TaNb2N3 (space group P-3m1)
functional: GGA-PBEsol
electronic density of states near the Fermi level (within about 0.2 eV): 0.426 states/eV per atom

Mg3Zr3Tl2 (space group Amm2)
functional: MACE-MPA-0 (machine-learned potential)
E_f: -0.03 eV atom⁻¹

W2Sn2SSe7 (space group P3m1)
functional: revPBE
computed electronic band gap: 0.00 eV

AgC6 (space group P6/mmm)
functional: GGA-PBEsol
atomic volume: 13.4 Å^3/atom